Relaxed structures from a DFT study of a Si vacancy near the interface of Al2O3 on Si(001)

They can include metastable forms and reference structures, such as a clean host or a free molecule. Learned potentials proposed many of the starting structures, and made any amorphous part.

A periodic cell (Al54H4O93Si103, charge +1, net moment 1 μB), relaxed in r2SCAN:
254
Lattice="10.8885 0 0 0 10.8885 0 0.0498 0.3116 31.9149" pbc="T T T"
O 9.738 1.725 0.002
O 1.453 4.285 0.044
O 4.037 7.142 0.105
Si 0.236 5.314 0.537
Si 5.13 5.986 0.511
Si 6.035 10.477 0.537
Si 8.366 2.616 0.57
Si 10.695 0.508 0.72
Si 2.582 3.244 0.68
Si 3.044 8.303 0.7
Si 7.819 8.91 0.81
Si 1.353 7.029 1.786
Si 6.844 7.032 1.828
Si 6.888 1.399 1.919
Si 9.575 4.163 1.928
Si 1.46 1.6 1.961
Si 4.107 4.413 1.956
Si 4.323 9.711 1.995
Si 9.479 9.949 2.146
Si 5.48 2.895 3.125
Si 2.865 0.193 3.216
Si 8.21 5.619 3.158
Si 0.014 8.372 3.193
Si 0.063 2.881 3.349
Si 2.701 5.723 3.279
Si 5.579 8.323 3.361
Si 8.204 0.468 3.67
Si 6.868 4.201 4.499
Si 1.455 9.688 4.516
Si 4.164 1.565 4.593
Si 1.41 4.288 4.628
Si 4.136 6.989 4.637
Si 9.557 6.978 4.56
Si 6.886 9.713 4.728
Si 8.207 2.625 5.697
Si 2.787 2.906 5.944
Si 5.514 5.557 5.934
Si 10.891 5.596 5.947
Si 0.168 0.078 5.994
Si 5.439 0.147 6.001
Si 2.756 8.322 5.992
Si 8.233 8.297 5.994
Si 9.538 4.085 7.161
Si 1.424 1.536 7.303
Si 6.862 1.491 7.288
Si 4.147 4.24 7.306
Si 1.382 6.947 7.315
Si 6.853 6.917 7.312
Si 9.59 9.694 7.3
Si 4.096 9.664 7.352
Si 8.213 5.493 8.6
Si 2.743 0.122 8.7
Si 8.227 0.147 8.674
Si 0.015 2.852 8.652
Si 5.504 2.884 8.65
Si 2.777 5.589 8.664
Si 0.065 8.324 8.681
Si 5.49 8.289 8.679
Si 4.131 1.51 9.991
Si 1.393 4.224 9.995
Si 6.856 4.215 10.033
Si 9.555 6.931 9.965
Si 6.869 9.654 10.02
Si 9.567 1.499 10.067
Si 4.131 6.934 10.052
Si 1.379 9.673 10.082
Si 5.519 0.167 11.34
Si 2.745 2.841 11.35
Si 0.043 5.608 11.335
Si 8.176 2.851 11.423
Si 5.537 5.597 11.417
Si 2.76 8.288 11.409
Si 8.213 8.278 11.39
Si 10.905 0.132 11.464
Si 4.158 4.164 12.669
Si 9.538 4.288 12.687
Si 4.181 9.683 12.657
Si 1.406 1.511 12.783
Si 6.824 1.475 12.817
Si 1.373 6.924 12.761
Si 6.902 6.951 12.831
Si 9.514 9.652 12.822
Si 10.844 2.935 14.037
Si 2.818 5.508 13.99
Si 2.852 10.986 14.048
Si 5.53 8.412 14.085
Si 5.442 2.851 14.155
Si 8.271 5.562 14.216
Si 10.873 8.264 14.155
Si 8.142 11.015 14.252
Si 4.147 6.964 15.241
Si 1.438 4.181 15.353
Si 1.432 9.667 15.354
Si 9.492 1.646 15.496
Si 6.822 4.186 15.524
Si 4.093 1.464 15.553
Si 9.593 6.933 15.677
Si 6.761 9.675 15.709
Si 0.447 0.592 16.405
Si 2.148 2.272 16.568
Si 5.68 5.895 16.637
Si 2.673 8.133 16.606
Si 0.516 5.796 16.753
Si 7.949 2.717 17.037
Si 7.968 8.093 17.025
Si 5.584 0.425 17.096
O 1.571 7.011 17.137
O 6.845 6.897 17.272
O 6.961 1.374 17.501
H 0.122 0.297 17.829
H 4.884 5.35 17.753
O 3.6 8.709 17.782
O 2.188 2.347 18.227
O 0.431 5.032 18.197
O 8.515 8.748 18.389
O 8.286 3.345 18.461
O 5.182 0.371 18.728
Al 1.614 0.849 19.293
Al 1.054 3.624 19.252
O 1.501 10.026 19.267
Al 7.021 0.881 19.414
Al 3.743 8.26 19.446
O 8.782 0.607 19.599
O 2.497 4.663 19.596
O 5.446 7.616 19.587
O 0.341 2.045 19.68
O 5.412 4.7 19.819
Al 1.165 6.045 19.758
O 7.924 5.611 19.857
Al 8.649 9.63 19.933
Al 6.26 6.152 20.036
O 2.255 7.471 19.989
Al 7.639 3.774 20.145
O 10.696 7.207 20.09
O 6.582 2.296 20.311
O 6.906 10.157 20.308
Al 4.435 0.2 20.426
Al 0.864 8.781 20.352
O 2.892 1.047 20.515
Al 9.831 1.593 20.633
Al 3.904 4.426 20.578
O 0.268 4.678 20.57
Al 9.127 6.627 20.704
O 4.286 9.39 20.699
O 10.177 9.63 20.803
Al 6.03 8.703 20.975
O 8.088 8.107 21.086
O 9.071 3.127 21.161
O 4.137 3.033 21.633
O 6.108 6.625 21.783
O 5.234 0.727 21.926
O 10.618 0.928 22.049
O 3.411 5.497 22.006
Al 2.812 1.911 22.064
Al 5.854 2.499 22.068
O 6.932 4.058 22.055
Al 10.445 4.434 22.149
O 1.387 9.207 22.111
O 9.087 5.688 22.235
O 1.527 3.124 22.379
Al 10.651 10.031 22.52
O 6.225 9.137 22.741
Al 4.657 6.467 22.756
O 7.369 1.67 22.91
Al 8.211 8.446 22.891
Al 6.674 10.93 22.92
Al 8.329 3.119 22.975
Al 2.18 4.649 22.986
O 0.725 5.609 23.055
Al 7.228 5.575 23.103
O 10.002 8.303 23.181
O 2.176 0.899 23.339
O 3.988 7.963 23.271
O 8.358 10.217 23.265
O 10.074 3.169 23.449
Al 2.432 8.766 23.416
Al 0.428 1.807 23.518
O 5.294 2.732 23.976
O 5.493 5.57 23.99
Al 10.909 6.992 23.953
O 7.66 7.15 23.963
O 7.957 4.349 24.314
Al 4.986 9.178 24.285
O 10.762 10.814 24.253
O 2.991 4.143 24.448
O 5.74 10.828 24.509
O 1.469 7.841 24.586
Al 4.759 4.207 24.718
O 3.206 9.762 24.726
Al 9.146 10.479 24.85
Al 2.149 0.441 25.091
Al 5.08 1.423 25.098
O 1.041 2.057 25.307
O 10.267 6.155 25.367
Al 8.878 5.065 25.596
O 3.449 1.573 25.703
Al 7.404 7.681 25.65
O 5.717 8.298 25.661
O 8.567 9.043 25.719
Al 2.325 3.151 25.862
O 8.57 0.606 26.203
Al 2.003 8.44 26.209
O 1.444 10.224 26.45
O 4.504 4.34 26.5
O 7.733 6.104 26.451
O 5.874 2.005 26.581
O 1.856 4.898 26.608
O 9.873 4.231 26.826
O 3.474 7.446 26.772
Al 0.283 5.75 26.932
Al 3.413 5.71 27.076
Al 7.359 1.365 27.188
O 0.804 7.524 27.205
Al 5.196 8.121 27.436
Al 8.239 9.749 27.382
O 2.751 2.875 27.745
Al 4.732 2.858 27.697
O 7.251 8.292 27.699
Al 0.406 10.871 27.741
Al 9.664 2.982 28
O 9.948 9.724 27.986
O 7.956 2.647 28.189
Al 7.618 6.59 28.176
O 7.064 10.887 28.237
O 10.612 1.527 28.343
O 5.654 6.535 28.254
O 4.702 9.417 28.436
Al 10.652 8.133 28.513
O 9.434 6.897 28.563
O 0.507 5.236 28.71
O 4.436 1.345 28.811
Al 1.907 4.199 28.836
O 3.323 5.279 28.858
Al 2.705 1.538 28.968
O 5.601 3.77 28.982
O 1.774 10.949 28.958
Al 5.476 10.757 29.154
O 7.954 5.224 29.3
Al 5.009 5.401 29.416
Al 7.287 3.634 29.545
Al 9.801 5.409 29.631
O 9.887 3.513 29.695
O 1.641 2.704 29.898
O 0.561 8.566 29.936
Al 10.849 2.082 30.175
Al 1.374 9.954 30.395
O 5.775 10.95 30.877
O 5.545 5.604 31.028
O 0.356 0.433 31.074
O 7.521 3.185 31.187
O 10.233 5.985 31.215
H 8.497 8.94 31.396
H 3.429 2.919 31.51
O 2.628 9.678 31.504

A periodic cell (Al54H4O93Si103, charge +1, net moment 1 μB), relaxed in r2SCAN:
254
Lattice="10.8885 0 0 0 10.8885 0 0.0498 0.3116 31.9149" pbc="T T T"
O 9.669 1.666 0.003
O 3.977 7.046 0.123
O 1.317 4.104 0.163
Si 5.043 5.866 0.525
Si 5.948 10.399 0.481
Si 8.303 2.558 0.569
Si 0.154 5.207 0.619
Si 7.672 8.726 0.615
Si 10.625 0.462 0.732
Si 2.987 8.211 0.713
Si 2.348 3.056 0.935
Si 1.332 6.91 1.812
Si 6.729 6.958 1.825
Si 6.815 1.299 1.852
Si 9.445 9.653 1.852
Si 9.471 4.091 2
Si 4.04 4.268 1.968
Si 4.235 9.674 1.985
Si 1.122 1.549 2.298
Si 5.484 2.813 3.15
Si 8.14 5.617 3.155
Si 10.876 8.281 3.154
Si 8.156 0.076 3.317
Si 2.78 0.157 3.257
Si 2.65 5.598 3.306
Si 5.484 8.266 3.354
Si 10.514 2.809 3.737
Si 6.868 4.184 4.511
Si 1.405 9.619 4.521
Si 4.135 1.522 4.602
Si 4.076 6.912 4.641
Si 9.534 6.942 4.562
Si 1.304 4.22 4.68
Si 6.851 9.618 4.689
Si 8.47 2.872 5.715
Si 5.506 5.535 5.942
Si 5.517 0.17 5.966
Si 2.768 2.882 5.956
Si 0.039 5.661 5.996
Si 2.773 8.322 5.999
Si 8.227 8.271 5.993
Si 0.177 10.91 6.034
Si 7.017 1.534 7.181
Si 1.42 1.519 7.321
Si 4.149 4.218 7.31
Si 9.59 4.238 7.29
Si 6.846 6.91 7.321
Si 4.144 9.695 7.324
Si 9.58 9.666 7.315
Si 1.426 6.981 7.355
Si 5.586 2.875 8.59
Si 2.78 0.128 8.697
Si 8.255 0.165 8.665
Si 0.042 2.873 8.681
Si 2.804 5.585 8.68
Si 8.217 5.57 8.678
Si 0.089 8.341 8.707
Si 5.499 8.303 8.675
Si 4.189 1.524 9.961
Si 1.426 4.232 10.019
Si 6.868 4.222 10.039
Si 9.577 6.978 10.014
Si 6.885 9.676 10.01
Si 9.588 1.511 10.075
Si 4.15 6.945 10.057
Si 1.41 9.693 10.091
Si 5.54 0.178 11.339
Si 2.799 2.85 11.342
Si 8.191 2.86 11.429
Si 0.064 5.619 11.35
Si 5.555 5.609 11.423
Si 2.778 8.295 11.416
Si 8.23 8.324 11.411
Si 0.045 0.152 11.471
Si 4.183 4.18 12.68
Si 9.555 4.299 12.692
Si 4.202 9.695 12.658
Si 1.443 1.529 12.779
Si 6.842 1.486 12.822
Si 1.393 6.936 12.772
Si 6.923 6.969 12.832
Si 9.537 9.682 12.837
Si 10.871 2.948 14.035
Si 2.837 5.519 13.998
Si 5.548 8.424 14.088
Si 2.873 10.997 14.05
Si 5.463 2.864 14.161
Si 8.289 5.576 14.219
Si 10.89 8.278 14.16
Si 8.162 0.147 14.263
Si 4.164 6.977 15.245
Si 1.456 4.194 15.359
Si 1.451 9.68 15.355
Si 9.514 1.664 15.499
Si 6.842 4.2 15.527
Si 4.111 1.477 15.555
Si 9.609 6.946 15.68
Si 6.779 9.688 15.71
Si 0.465 0.604 16.407
Si 2.165 2.284 16.571
Si 5.696 5.907 16.639
Si 2.687 8.144 16.608
Si 0.529 5.808 16.756
Si 7.968 2.732 17.04
Si 7.983 8.104 17.027
Si 5.602 0.438 17.095
O 1.586 7.021 17.14
O 6.861 6.908 17.274
O 6.978 1.388 17.5
H 0.14 0.307 17.83
H 4.899 5.36 17.754
O 3.612 8.722 17.784
O 2.201 2.357 18.23
O 0.44 5.042 18.198
O 8.528 8.758 18.391
O 8.305 3.357 18.465
O 5.2 0.383 18.727
Al 1.624 0.856 19.291
Al 1.065 3.633 19.252
O 1.51 10.033 19.268
Al 7.034 0.891 19.413
Al 3.754 8.268 19.447
O 8.794 0.616 19.597
O 2.507 4.674 19.592
O 5.458 7.625 19.582
O 0.352 2.054 19.681
O 5.421 4.71 19.817
Al 1.176 6.055 19.757
O 7.934 5.621 19.856
Al 8.66 9.64 19.934
Al 6.27 6.161 20.033
O 2.266 7.479 19.989
Al 7.653 3.784 20.146
O 10.706 7.214 20.091
O 6.595 2.307 20.31
O 6.918 10.168 20.309
Al 4.447 0.207 20.422
Al 0.874 8.788 20.353
O 2.902 1.053 20.511
Al 9.841 1.603 20.632
Al 3.913 4.435 20.574
O 0.282 4.687 20.573
Al 9.137 6.637 20.705
O 4.299 9.398 20.697
O 10.188 9.638 20.802
Al 6.043 8.71 20.972
O 8.096 8.116 21.085
O 9.083 3.136 21.162
O 4.146 3.04 21.623
O 6.117 6.634 21.779
O 5.246 0.736 21.921
O 10.623 0.935 22.048
O 3.418 5.503 22.005
Al 2.822 1.918 22.059
Al 5.863 2.509 22.063
O 6.942 4.066 22.053
Al 10.451 4.443 22.148
O 1.393 9.21 22.113
O 9.095 5.695 22.234
O 1.539 3.133 22.378
Al 10.657 10.036 22.519
Al 4.665 6.476 22.75
O 6.236 9.143 22.739
O 7.376 1.679 22.912
Al 8.217 8.453 22.892
Al 6.685 10.937 22.913
Al 8.338 3.126 22.977
Al 2.184 4.661 22.983
O 0.728 5.618 23.059
Al 7.238 5.582 23.102
O 10.008 8.307 23.181
O 2.181 0.905 23.331
O 3.992 7.97 23.265
O 8.371 10.227 23.255
O 10.083 3.178 23.448
Al 2.434 8.769 23.42
Al 0.438 1.815 23.512
O 5.292 2.743 23.96
O 5.501 5.578 23.983
Al 10.911 6.998 23.96
O 7.67 7.154 23.962
O 7.966 4.355 24.316
Al 4.991 9.185 24.277
O 10.775 10.815 24.251
O 2.988 4.165 24.454
O 5.749 10.833 24.501
O 1.469 7.849 24.595
Al 4.762 4.218 24.707
O 3.211 9.77 24.72
Al 9.154 10.49 24.843
Al 2.153 0.443 25.083
Al 5.087 1.43 25.08
O 1.043 2.06 25.299
O 10.271 6.162 25.378
Al 8.883 5.066 25.605
Al 7.411 7.685 25.649
O 5.72 8.293 25.644
O 3.457 1.579 25.681
O 8.565 9.054 25.704
Al 2.327 3.149 25.85
O 8.573 0.619 26.191
Al 2 8.451 26.219
O 4.513 4.359 26.485
O 7.74 6.11 26.458
O 1.453 10.236 26.456
O 5.887 2.026 26.556
O 1.843 4.897 26.636
O 9.874 4.238 26.844
O 3.473 7.445 26.752
Al 0.272 5.77 26.952
Al 3.414 5.715 27.056
Al 7.364 1.379 27.176
O 0.798 7.545 27.226
Al 5.195 8.119 27.412
Al 8.233 9.764 27.363
O 2.762 2.88 27.708
Al 4.737 2.868 27.669
O 7.253 8.3 27.683
Al 0.414 10.881 27.751
Al 9.67 2.988 28.023
O 9.94 9.745 27.963
O 7.962 2.647 28.196
Al 7.618 6.601 28.184
O 7.051 10.895 28.212
O 5.662 6.553 28.266
O 10.632 1.54 28.361
O 4.673 9.43 28.37
Al 10.63 8.161 28.524
O 9.425 6.915 28.595
O 0.498 5.263 28.729
O 4.44 1.359 28.774
Al 1.906 4.223 28.775
O 3.325 5.294 28.833
Al 2.713 1.56 28.948
O 5.6 3.778 28.954
O 1.788 10.965 28.967
Al 5.45 10.757 29.101
O 7.953 5.225 29.302
Al 5.002 5.401 29.403
Al 7.275 3.639 29.539
O 9.899 3.519 29.716
Al 9.796 5.415 29.66
O 1.677 2.751 29.865
O 0.487 8.646 29.958
Al 10.898 2.119 30.193
Al 1.383 9.984 30.413
O 5.677 10.905 30.831
O 5.501 5.534 31.032
O 0.471 0.524 31.128
H 8.139 8.662 31.144
O 7.494 3.185 31.177
O 10.2 5.928 31.275
O 2.612 9.584 31.503
H 3.018 2.425 31.877

A periodic cell (Al54H4O93Si103, charge +2), relaxed in r2SCAN:
254
Lattice="10.8885 0 0 0 10.8885 0 0.0498 0.3116 31.9149" pbc="T T T"
O 9.578 1.645 0.013
O 3.961 7.031 0.134
O 1.235 4.059 0.241
H 2.63 1.905 0.27
Si 8.214 2.532 0.519
Si 5.019 5.84 0.509
Si 5.922 10.388 0.469
Si 0.141 5.248 0.619
Si 7.652 8.701 0.58
Si 2.978 8.209 0.71
Si 10.57 0.513 0.763
Si 2.176 3.034 1.132
Si 6.781 1.279 1.843
Si 1.33 6.925 1.821
Si 6.702 6.946 1.819
Si 9.438 9.615 1.803
Si 9.334 4.192 1.855
Si 4.018 4.226 1.953
Si 4.195 9.692 1.984
Si 0.843 1.636 2.568
Si 5.456 2.782 3.152
Si 8.099 5.587 3.223
Si 10.875 8.289 3.158
Si 8.239 0.12 3.272
Si 2.684 0.155 3.284
Si 2.741 5.669 3.278
Si 5.515 8.323 3.369
Si 9.836 1.512 4.345
Si 6.812 4.147 4.546
Si 9.517 6.95 4.549
Si 4.12 1.476 4.593
Si 1.394 9.583 4.58
Si 4.15 6.96 4.673
Si 6.911 9.662 4.676
Si 1.559 4.391 4.796
Si 8.354 2.852 5.794
Si 0.073 0.106 5.909
Si 5.504 0.135 5.966
Si 2.77 2.8 5.986
Si 5.495 5.52 5.952
Si 10.854 5.595 5.96
Si 2.764 8.287 5.989
Si 8.228 8.276 6.002
Si 6.95 1.5 7.234
Si 1.389 1.45 7.327
Si 4.132 4.216 7.328
Si 9.56 4.19 7.312
Si 1.422 6.925 7.331
Si 6.847 6.9 7.321
Si 4.134 9.659 7.327
Si 9.596 9.672 7.303
Si 5.545 2.846 8.62
Si 2.768 0.11 8.692
Si 8.239 0.127 8.667
Si 0.035 2.83 8.679
Si 2.773 5.552 8.692
Si 8.211 5.555 8.684
Si 0.057 8.312 8.67
Si 5.487 8.275 8.679
Si 4.162 1.489 9.979
Si 1.401 4.195 10.026
Si 6.852 4.207 10.041
Si 9.574 6.959 10.011
Si 6.872 9.647 10.016
Si 9.569 1.48 10.072
Si 4.138 6.917 10.058
Si 1.409 9.644 10.068
Si 5.528 0.153 11.345
Si 2.777 2.82 11.352
Si 8.178 2.834 11.426
Si 0.047 5.593 11.353
Si 5.539 5.583 11.428
Si 2.766 8.267 11.415
Si 8.221 8.298 11.413
Si 0.035 10.998 11.453
Si 4.168 4.151 12.681
Si 9.539 4.276 12.691
Si 4.188 9.668 12.657
Si 1.425 1.492 12.772
Si 6.83 1.462 12.82
Si 1.381 6.91 12.77
Si 6.912 6.944 12.831
Si 9.527 9.657 12.833
Si 10.855 2.915 14.03
Si 2.824 5.494 14.002
Si 5.539 8.405 14.09
Si 2.861 10.97 14.052
Si 5.451 2.839 14.164
Si 8.277 5.554 14.221
Si 10.881 8.253 14.16
Si 8.154 11.015 14.262
Si 4.158 6.953 15.239
Si 1.444 4.163 15.353
Si 1.435 9.659 15.354
Si 9.503 1.64 15.498
Si 6.829 4.179 15.522
Si 4.1 1.452 15.552
Si 9.601 6.924 15.677
Si 6.77 9.671 15.709
Si 0.448 0.577 16.419
Si 2.154 2.256 16.575
Si 5.688 5.888 16.642
Si 2.681 8.126 16.607
Si 0.524 5.784 16.758
Si 7.96 2.72 17.04
Si 7.979 8.089 17.032
Si 5.598 0.424 17.104
O 1.583 6.998 17.127
O 6.858 6.888 17.263
O 6.974 1.377 17.496
H 0.113 0.276 17.837
H 4.893 5.342 17.756
O 3.614 8.71 17.769
O 2.214 2.342 18.228
O 0.439 5.024 18.199
O 8.527 8.752 18.387
O 8.298 3.36 18.455
O 5.197 0.373 18.729
Al 1.639 0.852 19.304
Al 1.082 3.628 19.256
O 1.531 10.03 19.256
Al 7.041 0.89 19.42
Al 3.769 8.271 19.438
O 8.802 0.619 19.594
O 2.527 4.675 19.57
O 5.476 7.637 19.554
O 0.363 2.051 19.676
O 5.444 4.715 19.809
O 7.948 5.632 19.845
Al 1.194 6.053 19.757
Al 8.67 9.643 19.932
Al 6.284 6.174 20.015
O 2.281 7.479 19.977
Al 7.652 3.795 20.142
O 10.721 7.212 20.081
O 6.603 2.31 20.307
Al 0.89 8.788 20.346
O 6.926 10.169 20.308
Al 4.456 11.087 20.431
O 2.915 1.049 20.519
Al 9.848 1.61 20.629
Al 3.93 4.441 20.562
O 0.316 4.684 20.581
Al 9.147 6.649 20.696
O 4.311 9.389 20.701
O 10.206 9.643 20.79
Al 6.058 8.701 20.975
O 8.113 8.127 21.08
O 9.091 3.146 21.151
O 4.162 3.048 21.61
O 6.119 6.666 21.757
O 5.255 0.742 21.922
O 10.637 0.942 22.044
O 6.954 4.08 22.047
O 3.429 5.512 21.99
Al 2.85 1.92 22.063
Al 5.874 2.517 22.057
Al 10.455 4.46 22.145
O 1.41 9.213 22.105
O 9.102 5.706 22.223
O 1.563 3.13 22.386
Al 10.677 10.043 22.511
Al 4.673 6.492 22.735
O 6.256 9.152 22.74
O 7.386 1.691 22.909
Al 8.234 8.467 22.888
Al 6.7 10.945 22.911
Al 8.35 3.137 22.972
Al 2.193 4.672 22.972
O 0.737 5.63 23.058
Al 7.254 5.594 23.097
O 10.024 8.318 23.172
O 8.391 10.241 23.25
O 2.205 0.903 23.328
O 4.003 7.983 23.266
O 10.097 3.189 23.436
Al 2.446 8.783 23.421
Al 0.461 1.831 23.497
O 5.296 2.758 23.945
O 5.516 5.593 23.962
Al 0.04 7.015 23.958
O 7.688 7.164 23.954
O 10.806 10.816 24.247
O 7.985 4.37 24.314
Al 5.007 9.194 24.276
O 2.997 4.194 24.451
O 5.76 10.844 24.497
O 1.48 7.867 24.599
Al 4.773 4.236 24.689
O 3.219 9.772 24.737
Al 9.183 10.498 24.834
Al 2.164 0.457 25.082
Al 5.101 1.445 25.066
O 1.056 2.076 25.288
O 10.288 6.187 25.382
Al 8.902 5.085 25.604
Al 7.435 7.701 25.639
O 5.745 8.307 25.64
O 3.473 1.599 25.673
O 8.592 9.064 25.698
Al 2.34 3.163 25.834
O 8.595 0.628 26.183
Al 2.028 8.484 26.215
O 5.909 2.047 26.535
O 4.531 4.384 26.466
O 7.761 6.131 26.458
O 1.481 10.269 26.474
O 1.855 4.915 26.65
O 3.497 7.468 26.741
O 9.894 4.269 26.854
Al 3.434 5.741 27.031
Al 0.287 5.81 26.956
Al 7.385 1.4 27.156
O 0.826 7.582 27.244
Al 8.254 9.791 27.348
Al 5.22 8.144 27.404
Al 4.753 2.889 27.637
O 2.782 2.897 27.69
O 7.276 8.331 27.683
Al 0.436 10.911 27.756
Al 9.694 3.018 28.029
O 9.959 9.782 27.957
O 7.989 2.67 28.174
Al 7.64 6.632 28.18
O 7.07 10.924 28.205
O 5.693 6.585 28.268
O 10.674 1.581 28.368
O 4.687 9.454 28.357
Al 10.646 8.204 28.534
O 9.448 6.946 28.597
Al 1.934 4.257 28.73
O 0.516 5.288 28.735
O 4.469 1.386 28.761
O 3.345 5.331 28.811
Al 2.747 1.594 28.944
O 5.611 3.808 28.915
O 1.794 11.013 29.002
Al 5.469 10.779 29.082
O 7.977 5.244 29.298
Al 5.016 5.424 29.378
Al 7.277 3.66 29.492
Al 9.815 5.441 29.647
O 9.925 3.54 29.736
O 1.742 2.805 29.871
O 0.447 8.727 29.989
Al 0.081 2.163 30.173
Al 1.377 10.043 30.446
O 5.666 10.908 30.823
O 5.5 5.535 31.018
O 7.426 3.153 31.122
H 8.09 8.627 31.107
O 0.527 0.625 31.205
O 10.219 5.984 31.26
O 2.614 9.588 31.507
